Simulation summary

formula & space group & functional & result \\
\hline
triclinic ordered Rb$_{0.25}$K$_{0.75}$Cl$_{2}$ & P1 & PBEsol & avg. distance from Rb to its 7 NNs 3.250 Å \\
RbKCl4 & P-1 & PBEsol & avg. distance from Rb to its 7 NNs 3.257 Å \\
Cs3RbTeSSe4 & Cm & HSE06 & avg. distance from Rb to its 7 NNs 3.740 Å; avg. distance from Cs to its 7 NNs 3.713 Å \\
monoclinic CsRb$_{3}$SSe$_{4}$Te & Cm & HSE06 & avg. distance from Rb to its 7 NNs 3.625 Å; avg. distance from Cs to its 7 NNs 3.663 Å \\